InGaScAlO6 (space group Cm), +1.5% uniaxial strain along [010] by PBEsol → d_max from O to its first coordination shell 2.120 Å, average Poisson strain -0.347 %